Ni8Au [I4/mmm] by r2SCAN meta-GGA => states at the Fermi level 1.28 per eV per atom
Sc-Cu-Zn compound ScCuZn [P-62m] by r2SCAN meta-GGA => states at the Fermi level 0.64 per eV per atom
SrScGe (strontium scandium germanide) [P4/nmm] by r2SCAN meta-GGA => states at the Fermi level 0.12 per eV per atom
Ni-Cu compound NiCu2 [Cm] by r2SCAN meta-GGA => states at the Fermi level 0.53 per eV per atom
Zn8Ga6Al [R-3] by r2SCAN meta-GGA => states at the Fermi level 0.29 per eV per atom
Y3Fe2Ge3 (yttrium iron germanide) [Cmcm] by r2SCAN meta-GGA => states at the Fermi level 0.46 per eV per atom
Y(CO3)2 [I-42d] by r2SCAN meta-GGA => states at the Fermi level 0.67 per eV per atom
Ca-La-Pt compound CaLaPt2 [Amm2] by r2SCAN meta-GGA => states at the Fermi level 0.48 per eV per atom
Ba-Mg-In compound BaMgIn6 [P4/mmm] by r2SCAN meta-GGA => states at the Fermi level 0.30 per eV per atom
VNi14Ge (vanadium nickel germanide) [P4/mmm] by r2SCAN meta-GGA => states at the Fermi level 1.18 per eV per atom
Sc3Zr2TiN6 (scandium zirconium titanium nitride) [C2/m] by r2SCAN meta-GGA => states at the Fermi level 0.28 per eV per atom
Nd5Cu5O13 [P2/m] by r2SCAN meta-GGA => states at the Fermi level 0.12 per eV per atom
Pd8Ge2Sb [C2/m] by r2SCAN meta-GGA => states at the Fermi level 0.40 per eV per atom
Ca-Rh-In compound Ca2RhIn [Cm] by r2SCAN+rVV10 => states at the Fermi level 0.59 per eV per atom
Ca-La-Au compound Ca3La3Au4 [Amm2] by r2SCAN meta-GGA => states at the Fermi level 0.90 per eV per atom
Pd-Au-Zn compound PdAuZn2 [Fm-3m] by r2SCAN meta-GGA => states at the Fermi level 0.29 per eV per atom